Computed values

reaction Rh(CH2CHCHCH2)(Cp)* → Rh(CH2CHCHCH2)* + (Cp)* on Rh(111) precovered with 10.2 O per nm², surface cell area 1.57 nm²
functional: r²SCAN+rVV10//rev-vdW-DF2
remark: the same calculation in rev-vdW-DF2 missed its lab check on clean surfaces' barriers; an adsorbate's ring lies on the surface, and has nearly left its metal; the saddle has no imaginary mode on a rigid slab; the slab's lower magnetic state isn't used
transition-state energy relative to the adsorbed reactant: 0.25 eV

reaction SiH3Cl* → SiH2Cl* + H* on Si-terminated Mo3Si(110) precovered with 3.7 N(CH3)2 per nm², surface cell area 1.35 nm²
functional: r²SCAN+rVV10//rev-vdW-DF2
remark: the same calculation in rev-vdW-DF2 missed its lab check on clean surfaces' barriers; an adsorbed state may be short-lived; the layer rearranges into a higher form than its reference, and a lower one may exist; the search may have missed a lower arrangement of the layer
transition-state energy relative to the adsorbed reactant: 0.29 eV

CNH* → CN* + H* step on the (001) face of Al/Cu-terminated η2-CuAl, indexed with b < c < a
functional: rev-vdW-DF2
remark: this method missed its lab check
transition-state energy relative to the adsorbed reactant: 0.88 eV

elementary step CH3CH(CH3)OH* ⟶ CH3CH(CH3)O* + H* on a Ru(0001) surface precovered with hexafluoroacetylacetonate at 1.3 nm⁻², 1.59 nm² cell, hfac: hexafluoroacetylacetonate
functional: rev-vdW-DF2
remark: this method missed its lab check on clean surfaces' barriers; the barrier may be too high, as the path starts above the reactants' lowest state
transition-state energy relative to the adsorbed reactant: 1.05 eV

reaction Ru(tmm)(CO)3* → Ru(CH2C(CH)CH2)(CO)3* + H* on Al-terminated RuAl(100) precovered with 16.1 H per nm², 1.61 nm² cell, tmm: trimethylenemethane
functional: optB88-vdW//rev-vdW-DF2
remark: the same calculation in rev-vdW-DF2 missed its lab check on clean surfaces' barriers
transition-state energy relative to the adsorbed reactant: 1.18 eV
transition-state destabilization relative to the clean surface, both energies referenced to the gas (positive = less stable): -0.62 eV

surface Al(C2H5)3 splitting into Al(C2H5)2 and C2H5, all adsorbed, on Al/Co-terminated CoAl(110) precovered with 4.4 Cl per nm², surface cell area 0.91 nm²
functional: optB88-vdW//rev-vdW-DF2
remark: the same calculation in rev-vdW-DF2 missed its lab check on clean surfaces' barriers; the layer rearranges into a higher form than its reference, and a lower one may exist; an adsorbed state may be short-lived; it may split as it lands; the saddle has no imaginary mode on a rigid slab
transition-state energy relative to the adsorbed reactant: 0.23 eV

reaction Ti(N(CH3)2)Cl2* → Ti(N(CH3)2)Cl* + Cl* on Si/Ti-terminated Ti5Si3(0001)
functional: r²SCAN+rVV10//rev-vdW-DF2
remark: the same calculation in rev-vdW-DF2 missed its lab check; run without spin, with rev-vdW-DF2's change with spin added; the program warned about an electronic state
transition-state energy relative to the adsorbed reactant: 0.45 eV

the reaction CH3OH* → CH3O* + H* on Mo(110) precovered with 1.8 CH2CHCHCH2 per nm², 1.12 nm² cell
functional: RPBE//rev-vdW-DF2
remark: the layer has a lower arrangement that the search missed
transition-state energy relative to the adsorbed reactant: 0.26 eV
reverse activation barrier from the separately adsorbed products: 1.69 eV
transition-state destabilization relative to the clean surface, both energies referenced to the gas (positive = less stable): 0.08 eV

reaction Ir(CH2CHCHCH2)(Cp)* → Ir(CH2CHCHCH2)* + (Cp)* on Ir(211) precovered with 5.5 H per nm², surface cell area 1.82 nm²
functional: RPBE//rev-vdW-DF2
remark: the barrier may be far too high, as the path may not begin at the reactant's lowest pose; DFT didn't follow the whole path
transition-state energy relative to the adsorbed reactant: 2.02 eV
transition-state energy relative to the gas-phase reactant: 0.84 eV

CO2* → CO* + O* on D0₂₃-ZrAl3(110), Al-terminated
functional: r²SCAN+rVV10//rev-vdW-DF2
remark: the same calculation in rev-vdW-DF2 missed its lab check
transition-state energy relative to the adsorbed reactant: 0.20 eV
transition-state energy relative to the gas-phase reactant: -0.85 eV

dissociation of adsorbed SiHCl3 into SiCl3* and H* on Si-terminated MoSi2(112) (tetragonal phase) bearing 4.0 N(CH3)2 per nm², surface cell area 1.24 nm²
functional: rev-vdW-DF2
remark: this method missed its lab check on clean surfaces' barriers; the barrier may be too low, as DFT didn't follow the whole path
transition-state energy relative to the adsorbed reactant: 0.99 eV
transition-state energy relative to the gas-phase reactant: 0.67 eV

surface reaction Si2H6(ad) → SiH3SiH2(ad) + H(ad) on the Si termination of C54-TiSi2(111) in the presence of 5.9 preadsorbed I atoms per nm², surface cell area 1.36 nm²
functional: RPBE//rev-vdW-DF2
remark: the layer has a lower arrangement that the search missed; the surface itself rearranges; the layer rearranges into a higher form than its reference, and a lower one may exist; the reactant is unbound in this method, so this means little
transition-state energy relative to the adsorbed reactant: 1.09 eV

the reaction Ni(CH2CHCH2)2* → Ni(CH2CHCH2)(CH2CHCH)* + H* on Ni/Si-terminated NiSi(111) precovered with 1.7 CH2CHCH2 per nm², 1.16 nm² cell
functional: optB88-vdW//rev-vdW-DF2
remark: the same calculation in rev-vdW-DF2 missed its lab check on clean surfaces' barriers; the layer rearranges into a higher form than its reference, and a lower one may exist
transition-state energy relative to the adsorbed reactant: 0.80 eV
transition-state energy relative to the gas-phase reactant: -1.37 eV

CH3I(ads) → CH3(ads) + I(ads) on the Pt(111) surface
functional: r²SCAN+rVV10//rev-vdW-DF2
remark: the same calculation in rev-vdW-DF2 missed its lab check
transition-state energy relative to the adsorbed reactant: 0.56 eV
transition-state energy relative to the gas-phase reactant: -0.70 eV

reaction Co(acac)3* → Co(CH3C(O)CHC(CH2)O)(acac)2* + H* on Co/Si-terminated CoSi(100) precovered with 1.3 acac per nm², 1.56 nm² cell, acac: acetylacetonate
functional: optB88-vdW//rev-vdW-DF2
remark: the same calculation in rev-vdW-DF2 missed its lab check on clean surfaces' barriers
transition-state energy relative to the adsorbed reactant: 0.85 eV

the reaction Ni(cyclo[C(CHCH3)CHCHCHCH])(EtCp)* → Ni(EtCp)* + cyclo[C(CHCH3)CHCHCHCH]* on Al-terminated Ni2Al3(10-11)
functional: RPBE//rev-vdW-DF2
transition-state energy relative to the adsorbed reactant: 0.34 eV

the reaction Co(CH3C(O)CC(CH3)O)(acac)* → Co(acac)* + CH3C(O)CC(CH3)O* on Co/Si-terminated CoSi2(110), acac: acetylacetonate
functional: r²SCAN+rVV10//rev-vdW-DF2
remark: the same calculation in rev-vdW-DF2 missed its lab check; the barrier may be too low, as DFT didn't follow the whole path; the barrier may be far too high, as the path may not begin at the reactant's lowest pose
transition-state energy relative to the adsorbed reactant: 0.35 eV

reaction Ni(iPr-dad)2* → Ni(CH3CH(CH3)NCHCHNC(CH3)CH3)(iPr-dad)* + H* on Al/Ni-terminated NiAl(110) precovered with 4.9 C2H5 per nm², 1.64 nm² cell, iPr-dad: 1,4-diisopropyl-1,4-diazabutadiene
functional: rev-vdW-DF2
remark: this method missed its lab check on clean surfaces' barriers; the barrier may be too high, as the path starts above the reactants' lowest state
transition-state energy relative to the adsorbed reactant: 1.56 eV
transition-state energy relative to the gas-phase reactant: 0.77 eV
transition-state destabilization relative to the clean surface, both energies referenced to the gas (positive = less stable): 1.32 eV

adsorbed CH3CH2CH2 → adsorbed CH3CH2CH + adsorbed H on θ-CuAl2(101) with Al/Cu termination
functional: r²SCAN+rVV10//rev-vdW-DF2
remark: the same calculation in rev-vdW-DF2 missed its lab check
transition-state energy relative to the adsorbed reactant: 1.24 eV

Si3H8(ads) → SiH3SiHSiH3(ads) + H(ads) on WSi2(112) (tetragonal, Si termination, F precoverage 14.5 nm⁻²), surface cell area 1.24 nm²
functional: rev-vdW-DF2
remark: this method missed its lab check on clean surfaces' barriers; the surface itself rearranges; the layer rearranges into a lower form than its reference; the layer has a lower arrangement that the search missed; counts from the reactant's rearranged layer; the top may be too high, as its layer is in a higher form than the reactant's; may include a further rebuilding of the surface
transition-state energy relative to the adsorbed reactant: 0.71 eV

SiH3CH3* scission to SiH2CH3* + H* on Si-terminated PtSi (011) (axis convention b < a < c) precovered by 5.1 F nm⁻², surface cell area 1.58 nm²
functional: r²SCAN+rVV10//rev-vdW-DF2
remark: the same calculation in rev-vdW-DF2 missed its lab check on clean surfaces' barriers; it may split as it lands
transition-state energy relative to the adsorbed reactant: 0.39 eV

reaction C2H2* → 2 CH* on Si-terminated ZrSi2(021) (axes c < a < b)
functional: RPBE//rev-vdW-DF2
transition-state energy relative to the adsorbed reactant: 1.31 eV
transition-state energy relative to the gas-phase reactant: -0.59 eV

decomposition of adsorbed SiH3OCH3 to adsorbed SiH2OCH3 and adsorbed H on silicon-terminated HfSi(210) (indexed with b < c < a)
functional: optB88-vdW//rev-vdW-DF2
remark: the same calculation in rev-vdW-DF2 missed its lab check
transition-state energy relative to the adsorbed reactant: 0.16 eV
transition-state energy relative to the gas-phase reactant: -1.48 eV

reaction AlH(CH3)2* → Al(CH3)2* + H* on Al/Sc-terminated Al3Sc(111) precovered with 2.5 (MeCp) per nm², surface cell area 2.03 nm²
functional: rev-vdW-DF2
remark: this method missed its lab check on clean surfaces' barriers; the surface itself rearranges; the layer rearranges into a higher form than its reference, and a lower one may exist; may include a further rebuilding of the surface
transition-state energy relative to the adsorbed reactant: 0.27 eV
reverse activation barrier from the separately adsorbed products: 0.41 eV
transition-state energy relative to the gas-phase reactant: -0.95 eV